First-principles data

formula & space group & system & method & result \\
\hline
MgZn$_{5}$O$_{6}$ & Cm, monoclinic & under biaxial strain of +1.6% in the (001) plane & PBE & longest O–X distance (X = first-shell neighbor) 2.028 Å; lattice strain perpendicular to the (001) planes -1.788 % \\
AlB2-type MgB$_{2}$ & P6/mmm, hexagonal & - & PET-OMAD-S (machine-learned potential) & lowest optical phonon frequency at Γ (imaginary shown as negative) 326.8 cm-1 \\
ordered Ta$_{0.5}$Nb$_{0.5}$P & Imm2, orthorhombic & +1% strain along [100], no Poisson relaxation & PBE & mean nearest-neighbour distance 2.545 Å; minimum distance from Nb to its nearest neighbors 2.547 Å; longest Nb–X distance (X = first-shell neighbor) 2.555 Å \\
ScSbI$_{6}$ & R3, rhombohedral & - & PBE+D3(BJ) & E$_{form}$ -1.13 eV/atom \\